Calculated properties

LDA run on AsO5Ta, (100)-oriented film, ca. 10 Å thick, in the ordered crystal's own setting finished: electron affinity (EA) = 5.75 eV
HISS run on Cs2AgCl7 (I4/mmm), (010) surface, 3.8 Å film finished: electron affinity (EA) = 5.71 eV
BLYP run on (110) AlGaSb2 surface (I-42d), film thickness 17.4 Å finished: electron affinity (EA) = 3.68 eV
PBEsol run on BaCdOS (P63mc), (11-20) surface, 10.4 Å film finished: electron affinity (EA) = 2.58 eV
HSE06 run on (0001) hexagonal Br3La surface, film thickness 6.7 Å finished: electron affinity (EA) = 2.91 eV
HSE06 run on AgCu2PSe4 (I-42m), (100) surface, 11.4 Å film finished: electron affinity (EA) = 4.10 eV
PBEsol+D3(BJ) run on Ge2S3Se5Sn2 (Pm), atomically thin sheet, 1-layer slab (remark: doubtful) finished: electron affinity (EA) = 5.65 eV
HSE06 run on (001) K2Na2O4Th surface (C2/m), film thickness 14.2 Å finished: electron affinity (EA) = 0.78 eV
HSE06 run on In4SSe3, Ga_In center (site 1 of 4) in a sheet, x_Ga = 6.25% finished: electron affinity (EA) = 4.19 eV
TASK run on (010) CdMgS2 surface (Pmc21), film thickness 14.1 Å finished: electron affinity (EA) = 2.84 eV
HSEsol run on As2SSe2 (R-3m), atomically thin sheet, number of layers: 3 finished: electron affinity (EA) = 4.50 eV
LDA+U run on INU (P4/nmm), atomically thin sheet, 1-layer slab finished: electron affinity (EA) = 4.01 eV
PBEsol run on B2Ba2CdO6, (100)-oriented film, ~8 Å thick finished: electron affinity (EA) = 1.61 eV
LDA run on (11-20) MgSSe2Zn2 surface (P3m1), film thickness 6.0 Å finished: electron affinity (EA) = 3.92 eV
HSE06 run on (10-10) As2LaLi3 surface (P-3m1), film thickness 18.7 Å finished: electron affinity (EA) = 3.53 eV
HSE03 run on (010) Al2As3In surface (Cc), film thickness 18.5 Å finished: electron affinity (EA) = 3.97 eV
PBEsol run on (100) tetragonal AuBr3Cs perovskite surface (I4/mmm), film thickness 15.3 Å finished: electron affinity (EA) = 5.24 eV
PBEsol+D3 run on (110) AuLa3S6 surface (P-1), film thickness 7.1 Å finished: electron affinity (EA) = 4.50 eV
HSE06 run on (11-20) Br6CaCsIn surface (P312), film thickness 7.2 Å finished: electron affinity (EA) = 3.89 eV
HSE06+D3 run on Zr2Se3Te (Cm), sheet, 1 layer finished: electron affinity (EA) = 4.96 eV
EV93 run on BiNaSr, (10-10)-oriented film, ca. 7 Å thick, in the ordered crystal's own setting finished: electron affinity (EA) = 2.58 eV
PBEsol run on (100) AgLaO surface (P4/nmm), film thickness 8.0 Å finished: electron affinity (EA) = 2.53 eV
r²SCAN+rVV10 run on (010) MnNaO4Rb2 surface (P21/m), film thickness 8.9 Å finished: electron affinity (EA) = 2.46 eV
rVV10 run on CrSeBr (Pmmn), sheet, 2 layers finished: electron affinity (EA) = 5.72 eV
r2SCAN run on CsGaHg2Se4, (001)-oriented film, ~9 Å thick, indexed on the ordered crystal's axes, outermost Hg replaced by Zn finished: electron affinity (EA) = 3.77 eV
HSE06 run on In2Ga2N3As (Cm), (010) surface, 6.8 Å film finished: electron affinity (EA) = 4.16 eV
optB88-vdW run on Cs2PdH2 (Pnnm), (001) surface, 13.6 Å film finished: electron affinity (EA) = 1.66 eV
rVV10 run on S2Se4Sn2Zr (C2/m), atomically thin sheet, 1-layer slab finished: electron affinity (EA) = 5.83 eV
r2SCAN run on LiO2Yb, (001)-oriented film, roughly 7 Å in thickness, outermost Yb sites occupied by Fe (remark: 4f levels left out) finished: electron affinity (EA) = 4.47 eV
r2SCAN run on (100) Ca2CdSb2 surface (Cmc21), film thickness 9.2 Å finished: electron affinity (EA) = 3.18 eV
HSE06 run on (010) S3Sr surface (Aea2), film thickness 4.0 Å finished: electron affinity (EA) = 2.66 eV
HSE06 run on (010) GeSiSn2 surface (P21/m), 6.4 Å layer with hydrogen surface passivation finished: electron affinity (EA) = 3.13 eV